Computed values

Formula; Space group; Theory; Result
AlCo6Ge; P4/mmm, No. 123; r2SCAN; "colour CIELAB (L*) 82; colour CIELAB (a*) 1; colour CIELAB (b*) 13; colour CIELAB (C*) 13"
Bi2Ni4Sb2Ti3; I-42m, No. 121; r2SCAN; "electrons per atom (filled shells, Bi 6p) 3.7; band centre from the valence band top (filled shells, Bi 6p) -3.01 eV; electrons per atom (filled shells, Sb 5s) 1.6; band centre from the valence band top (filled shells, Sb 5s) -10.07 eV; electrons per atom (filled shells, Sb 5p) 3.8; band centre from the valence band top (filled shells, Sb 5p) -3.53 eV"